formula & system & theory & remark & ¹⁷O Fermi contact term [MHz] & anisotropic part b of the ¹⁷O hyperfine interaction (A∥ = a_iso + 2b) [MHz] \\
\hline
baddeleyite-type HfO2 & tungsten interstitial defect, charge +3, spin 1/2, about C1 symmetry, nucleus: O with 3 Hf at 2.12 to 2.40 Å and 1 W at 2.13 Å, 2.13 Å from the atom with the most spin & r2SCAN on HSE06 geometries & in a test radical the isotropic part was over 25% off the all-electron value & -4.33 & -4.04 \\